Calculated properties

crystal	symmetry	system	functional	remark	result
cubic Mo3Al	Pm-3n	V_Mo–F complex, F coordinated by 1 Al and 2 Mo, vacancy formation energy included, F from HF releasing H2, removed Mo referenced to elemental Mo	PBEsol on rescaled r²SCAN geometries	not checked against measurements	heat of solution without zero-point correction 4.28 eV; solution energy E_sol with r²SCAN ZPE 4.21 eV
hexagonal tantalum disilicide	P6222	Au_Si	RPBE on r²SCAN geometries	not checked against measurements	solution energy of Au relative to bulk Au and bulk Si 1.37 eV
orthorhombic titanium disilicide	Fddd	V_Ti–F complex, F coordinated by 1 Si and 1 Ti, vacancy formation energy included, F from HF releasing H2, removed Ti referenced to elemental Ti	PBEsol on rescaled r²SCAN geometries	not checked against measurements	heat of solution without zero-point correction 5.15 eV; solution energy E_sol with r²SCAN ZPE 5.09 eV
organosilicate glass (SiCOH) with two methyl groups to three Si (modelled as Si27C18O45H54)	-	one CO molecule, at one cell's lowest site, centred 2.99 Å from the nearest atom of the undisturbed glass, closest contact C to H 2.83 Å	r²SCAN+rVV10	not checked against measurements; the glass is a bond-switching model	incorporation energy relative to the isolated gas species (negative if bound) -0.31 eV; zero-point energy correction to the solution energy 0.03 eV
hexagonal vanadium aluminium carbide	P63/mmc	Ru_i	RPBE on r²SCAN geometries	not checked against measurements	Ru defect formation energy (reference: elemental bulk Ru) 2.78 eV
non-crystalline silicon oxycarbide containing 9 atom % C but no H (simulation cell Si42C10O64)	-	one H2O molecule, site of lowest insertion energy in one supercell, nearest atom of the unperturbed glass 2.61 Å from its center, tightest contact H–O 2.09 Å	r²SCAN on r²SCAN+rVV10 geometries	not checked against measurements; the glass is a bond-switching model; for the intact gas, which may also react with the glass	incorporation energy relative to the isolated gas species (negative if bound) -0.40 eV
densified non-crystalline SiO2	-	one Ne atom, site of lowest insertion energy in one supercell, nearest atom of the unperturbed glass 2.63 Å from its center, tightest contact Ne–O 2.71 Å	rev-vdW-DF2 on r²SCAN+rVV10 geometries	not checked against measurements; the glass is a bond-switching model	incorporation energy relative to the isolated gas species (negative if bound) 0.06 eV
cubic ruthenium monoaluminide	Pm-3m	Pt_Ru, element-rich limits at μi = μi(pure element) or where a vacancy formation energy reaches zero, other compounds neglected	r2SCAN meta-GGA	not checked against measurements	heat of solution of bulk platinum at the Ru-rich limit -1.49 eV; heat of solution of bulk platinum at the Al-rich limit -2.91 eV
trigonal tungsten semicarbide	P-31m	Si_W	optB86b-vdW on r²SCAN geometries	not checked against measurements	solution energy of Si relative to bulk Si and bulk W 1.88 eV
VN	P-6m2	Al on N's site, rich limits set by the pure elements or spontaneous vacancies, ignoring other compounds	r2SCAN meta-GGA	not checked against measurements; a structure wasn't relaxed in its final electronic state	heat of solution of bulk aluminum at the V-rich limit 7.08 eV; heat of solution of bulk aluminum at the N-rich limit 9.79 eV
additional Co atom in porous low-k organosilicate (SiCOH) containing two CH3 groups for every three Si	-	+2 charge state, Fermi level at the middle of the gap, averaged over supercells using the most stable site in each	r²SCAN+rVV10 on r²SCAN geometries	not checked against measurements; the glass is a bond-switching model	solution energy with respect to elemental bulk Co 4.60 eV; dissolution energy with respect to a free Co atom -0.29 eV
Mo atom inserted into amorphous Nb2O5	-	+1 charge state, Fermi level at the middle of the gap, averaged over supercells using the most stable site in each	PBEsol on r²SCAN geometries	not checked against measurements; a learned potential made the glass	solution energy with respect to elemental bulk Mo -0.56 eV; dissolution energy with respect to a free Mo atom -7.67 eV
Cu atom inserted into amorphous Si4O5N2	-	-1 charge state, Fermi level at the middle of the gap, averaged over supercells using the most stable site in each	HSE06 on r²SCAN geometries	not checked against measurements; a learned potential made the glass	dissolution energy with respect to a free Cu atom -1.21 eV
borophosphosilicate glass with three B and two P to 14 Si (modelled as Si28B6P4O75)	-	one H2O molecule, at one cell's lowest site, centred 1.99 Å from the nearest atom of the undisturbed glass, closest contact H to O 1.54 Å	rev-vdW-DF2 on r²SCAN+rVV10 geometries	not checked against measurements; the glass is a bond-switching model	incorporation energy relative to the isolated gas species (negative if bound) -0.90 eV
extra Sr atom in organosilicate low-k glass (SiCOH) with one methyl group bonded to each Si	-	+1 charge state, Fermi level at the middle of the gap, averaged over supercells using the most stable site in each	r2SCAN meta-GGA	not checked against measurements; the glass is a bond-switching model	solution energy with respect to elemental bulk Sr -0.03 eV; dissolution energy with respect to a free Sr atom -1.86 eV
tetragonal titanium trialuminide	I4/mmm	Mg_Ti, element-rich limits at μi = μi(pure element) or where a vacancy formation energy reaches zero, other compounds neglected	r2SCAN meta-GGA	not checked against measurements	heat of solution of bulk magnesium at the Ti-rich limit 2.17 eV; heat of solution of bulk magnesium at the Al-rich limit 0.43 eV
cubic molybdenum	Im-3m	H–vacancy complex, H coordination: 5 Mo, incl. E_f(vacancy), H source: H2 gas	r²SCAN+rVV10 on rescaled r²SCAN geometries	not checked against measurements	heat of solution without zero-point correction 2.74 eV; solution energy E_sol with r²SCAN ZPE 2.73 eV
trigonal ditantalum carbide	P-3m1	W_Ta, element-rich limits at μi = μi(pure element) or where a vacancy formation energy reaches zero, other compounds neglected	optB86b-vdW on r²SCAN geometries	not checked against measurements	heat of solution of bulk tungsten at the Ta-rich limit 0.79 eV; heat of solution of bulk tungsten at the C-rich limit -0.21 eV
cubic titanium mononitride	Fm-3m	Al_i	RPBE on r²SCAN geometries	not checked against measurements	Al defect formation energy (reference: elemental bulk Al) 7.68 eV
cubic OsAl	Pm-3m	V_Al–C complex, C with 4 Os and 1 Al neighbors, including vacancy formation, C and Al chemical potentials from diamond and pure Al	RPBE on rescaled r²SCAN geometries	not checked against measurements	heat of solution without zero-point correction 3.70 eV
W	Im-3m	N trapped at a vacancy, N next to 5 W, including the vacancy's formation, N taken from NH3 with release of H2	r²SCAN+rVV10 on rescaled r²SCAN geometries	not checked against measurements	heat of solution without zero-point correction 3.41 eV; solution energy E_sol with r²SCAN ZPE 2.99 eV
cubic hafnium mononitride	Fm-3m	Ti_Hf	r2SCAN meta-GGA	not checked against measurements	solution energy of Ti relative to bulk Ti and bulk Hf -0.05 eV
hydrogenated amorphous silicon nitride (SiN:H) with 20% H (modelled as Si44N62H26)	-	one H2O molecule, at one cell's lowest site, centred 2.04 Å from the nearest atom of the undisturbed glass, closest contact O to H 1.95 Å	r²SCAN+rVV10	not checked against measurements; the glass is a bond-switching model; for the intact gas, which may also react with the glass	incorporation energy relative to the isolated gas species (negative if bound) -0.71 eV; zero-point energy correction to the solution energy 0.08 eV
Cu atom inserted into amorphous TeO2	-	-1 charge state, Fermi level at the middle of the gap, averaged over supercells using the most stable site in each	r2SCAN meta-GGA	not checked against measurements; a learned potential made the glass	solution energy with respect to elemental bulk Cu 0.96 eV; dissolution energy with respect to a free Cu atom -2.93 eV
Zn atom inserted into amorphous ZrO2	-	+2 charge state, Fermi level at the middle of the gap, averaged over supercells using the most stable site in each	DD-PBE0 on r²SCAN geometries	not checked against measurements; a learned potential made the glass	dissolution energy with respect to a free Zn atom -2.62 eV
WSi2	I4/mmm	Pt on W's site	PBEsol on r²SCAN geometries	not checked against measurements; may not be converged with the cell's size	solution energy of Pt relative to bulk Pt and bulk W 1.91 eV
an extra Mo atom in amorphous Si4O5N2	-	charge 0, mean over cells' lowest sites	DD-PBE0 on r²SCAN geometries	not checked against measurements; a learned potential made the glass	dissolution energy with respect to a free Mo atom -2.37 eV
Nb2N	P-31m	Co on Nb's site	r2SCAN meta-GGA	not checked against measurements	solution energy of Co relative to bulk Co and bulk Nb 2.40 eV
orthorhombic rhodium monosilicide	Pnma	V_Si–B complex, B coordinated by 6 Rh and 2 Si, vacancy formation energy included, B from B2H6 releasing H2, removed Si referenced to elemental Si	PBEsol on rescaled r²SCAN geometries	not checked against measurements	heat of solution without zero-point correction 2.10 eV; solution energy E_sol with r²SCAN ZPE 1.72 eV
cubic platinum	Fm-3m	C_i, ground-state site, C–Pt coordination number 4, carbon uptake from CH4 with H2 evolution	PBEsol on rescaled r²SCAN geometries	the same calculation in r2SCAN missed its lab check on heats of solution; run without spin, though r2SCAN would give the crystal moments	heat of solution without zero-point correction 3.20 eV; solution energy E_sol with r²SCAN ZPE 2.67 eV
NiAl	Pm-3m	Pd on Al's site	optB86b-vdW on r²SCAN geometries	not checked against measurements	solution energy of Pd relative to bulk Pd and bulk Al 0.84 eV
K_i in a-SiCN:H ([H] = 21 at.%)	-	+1 charge state, Fermi level at the middle of the gap, averaged over supercells using the most stable site in each	PBEsol on r²SCAN geometries	not checked against measurements; the glass is a bond-switching model; the guest binds to a flaw of the glass in some cells; the glass settled further in some cells	solution energy with respect to elemental bulk K -1.00 eV; dissolution energy with respect to a free K atom -1.93 eV